Computed values

We ran r²SCAN+rVV10 on SbPbF7 [No. 2] and found that its hole effective mass (harmonic mean over directions) is 3.043 mₑ.